DFT results

We ran r2SCAN on a calcium substitutional on niobium (site 2 of 2) in NbSe2 in No. 194 (1 out of 12) (remark: doubtful: it includes the strain energy of another functional's geometry) and found that its substitution energy E_sub is 0.47 eV.
We ran rVV10 on a vanadium substitutional on hafnium (site 1 of 2) in Ti2Hf2S5Se3 in No. 156 (1 out of 8) and found that its substitution energy E_sub is 2.21 eV.
When a titanium substitutional on zirconium (14-fold site) in SnAl2Zr5 in No. 69 (1 out of 20) is calculated with r2SCAN, the substitution energy E_sub is 0.26 eV.
When a lead substitutional on bismuth in BiZnTi6 in No. 187 (1 out of 6) is calculated with PET-OMat-S (machine-learned potential), the substitution energy E_sub is 0.11 eV.
We ran PBEsol on a silicon substitutional on germanium (5-fold site) in Fe2Ge3 in No. 116 (1 out of 24) and found that its substitution energy E_sub is -0.46 eV.
When a niobium substitutional on tungsten (next to 8 W) in W5Ta4 in No. 139 (1 out of 15) is calculated with HSE06, the substitution energy E_sub is 0.02 eV.
We ran r2SCAN on a palladium substitutional on gold (site 4 of 4) in Au8Ca3Si3 in No. 2 (1 out of 16) (remark: doubtful: it includes the strain energy of another functional's geometry) and found that its substitution energy E_sub is -0.74 eV.
We ran PBEsol on a strontium substitutional on europium in NiEuSi2 in No. 63 (1 out of 8) (remark: not the ground state) and found that its substitution energy E_sub is 0.90 eV.
When S substituting for Cl in BaVO3Cl in Pnma (1 in 8) is calculated with r2SCAN+rVV10 (remark: doubtful: it includes the strain energy of another functional's geometry), the substitution energy E_sub is 3.34 eV.
When a tin substitutional on cadmium in CdYb in No. 221 (1 out of 16) is calculated with r2SCAN, the substitution energy E_sub is -0.90 eV.
When Au substituting for Si in BaSi2 in P6/mmm (1 in 24) is calculated with r2SCAN-L (remark: doubtful: it includes the strain energy of another functional's geometry), the substitution energy E_sub is -1.52 eV.
When Pb substituting for Hg in cinnabar (HgS) in P3221 (1 in 12) is calculated with r2SCAN+rVV10, the substitution energy E_sub is -0.40 eV.
When an aluminum substitutional on nickel in NiMgSi in No. 129 (1 out of 8) is calculated with PBEsol (remark: doubtful), the substitution energy E_sub is 0.89 eV.
We ran HSE06 on a sulfur substitutional on boron in Fe3ZrB2 in No. 191 (1 out of 12) (remark: doubtful: it includes the strain energy of another functional's geometry) and found that its substitution energy E_sub is 0.39 eV.
When an antimony substitutional on tellurium in Mo3WSe6Te2 in No. 187 (1 out of 6) is calculated with r2SCAN+D3(BJ)-ATM, the substitution energy E_sub is 1.12 eV.
We ran TM on a sulfur substitutional on antimony (site 2 of 2) in ordered GaP0.5Sb0.5 in No. 156 (1 out of 8) (remark: doubtful: it includes the strain energy of another functional's geometry) and found that its substitution energy E_sub is -0.48 eV.